| compound | symmetry | system | functional | remark | result | observed |
|---|---|---|---|---|---|---|
| Al2PSb | Ima2 | As substituting for P (site 2 of 2), 1 in 8 | DFT (PBEsol) | doubtful: it includes the strain energy of another functional's geometry | energy of substitution 0.17 eV | - |
| Ti₂CN | R-3m | Hf on the Ti site (Hf_Ti), 1 out of 14 | DFT (PBE) | - | unit cell dimension a 3.051 angstrom; lattice parameter c 14.98 angstrom; average distance from the impurity site to the 6 nearest atoms 2.205 angstrom; change in cell volume per atom 1.861 % | - |
| 3R-MoSe₂ | - | nanosheet, 4-layer | HSE06@PBE | - | calculated minimum vertical band gap 1.942 eV | bulk MoSe2 (P63/mmc): smallest direct gap 1.57 eV (300 K, A exciton transition energy, exciton binding not added) |
| NaLiC2 | Imm2 | (100) surface, 4.1 Å film | PET-OMat-S (machine-learned potential) | - | E_surf 0.26 J/m^2 | - |
| LiVF₄ | I4₁/a | - | DFT (PBEsol) | - | unit cell dimension a 4.841 angstrom; lattice parameter c 9.707 angstrom; calculated density 3.909 g/cm^3; mean nearest-neighbor separation 1.944 angstrom; separation of the closest pair of atoms 1.930 angstrom | - |
| HfSiC2 | R3m | neutral Si vacancy, 28-atom cell | PBE0 | doubtful: the moment doesn't fit the electron count, so bands are partly filled on this k-mesh | calculated widest gap in the density of states around E_F 0.572 eV; calculated gap between the highest occupied and lowest unoccupied levels 0.000 eV; net spin magnetization integrated over the cell 1.25 μ_B; highest spin moment of any atom 0.188 μ_B | - |
| vacancy-ordered double perovskite Rb₂SnBr₆ | - | (111)-oriented surface, 12.7 Å slab | hybrid DFT (HSE06) | - | IP 7.26 eV | - |
| ZnSnPAs | Cc | (010)-oriented surface, 4.1 Å slab | HSE03 | - | electron affinity χ 4.11 eV | - |
| Tl₂ClBr | R-3m | - | DFT (PBEsol) | - | bulk modulus B 23 GPa | - |
| TiSn₂S₆ | P-3m1 | - | hybrid DFT (HSE06) | - | calculated widest gap in the density of states around E_F 1.333 eV; calculated gap between the highest occupied and lowest unoccupied levels 1.333 eV | - |
| GeSi₇ | Pm | P on the Si site (P_Si) (site 7 of 7), 1 out of 28 | DFT (PBE) | - | unit cell dimension a 6.372 angstrom; lattice parameter b 3.873 angstrom; lattice parameter c 6.714 angstrom; average distance from the impurity site to the 4 nearest atoms 2.375 angstrom; change in cell volume per atom -0.350 % | - |
| Ni4AuCuSn2 | R-3m | - | DFT (PBEsol) | - | unit cell dimension a 4.234 angstrom; lattice parameter c 20.94 angstrom | - |
| InGa2P3 | P3m1 | (11-20) surface, 3.9 Å film | HSE06@PBE | - | calculated energy band gap 2.54 eV | - |
| NbTa | Cmmm | (100)-oriented surface, 9.8 Å slab | DFT (PBEsol) | - | E_surf 2.67 J/m^2 | - |
| GaAlAs₂ | R3m | neutral As antisite on the Ga site (As_Ga) (site 2 of 2), 32-atom host supercell | DFT (LDA) | - | calculated gap between the highest occupied and lowest unoccupied levels 0.000 eV | - |
| hexagonal close-packed Y | - | (11-20)-oriented surface, 9.0 Å slab | DFT (LDA) | - | E_surf 1.21 J/m^2 | - |
| HfZrPt2Se8 | C2/m | - | DFT (LDA) | - | calculated energy band gap 0.00 eV | - |
| Sr2MgB2O6 | C2/m | (100) surface, 11.8 Å film | DFT (PBEsol) | - | E_surf 0.99 J/m^2 | - |
| GaP | R-3m | (0001) surface, 18.9 Å film | DFT (LDA) | - | WF 4.85 eV | GaP (F-43m): work function 4.7 eV |
| Ga₂AlP₂As | P3m1 | Sn on the P site (Sn_P) (next to 1 Al and 3 Ga), Sn doping level: 25% | PBE+D3(BJ) | - | calculated gap between the highest occupied and lowest unoccupied levels 0.000 eV | - |
| CuSe | - | slab model of the (110) surface, around 8 Å in thickness | DFT (r2SCAN) | - | calculated energy band gap 0.00 eV | - |
| wurtzite AlN | - | Pb on the Al site (Pb_Al), biaxial ε_∥ = -1.5% on (0001), doping level 1/18 | r2SCAN+rVV10 | doubtful: it includes the strain energy of another functional's geometry | energy of substitution 7.39 eV | - |
| GeSiO₄ | P2₁/c | (010)-oriented surface, 8.7 Å slab | DFT (PBE) | - | electron affinity χ 5.56 eV | - |
| Zr₂BC | R-3m | - | PET-OMat-S (machine-learned potential) | without LO-TO splitting | highest optical phonon frequency at Γ 585 1/cm | - |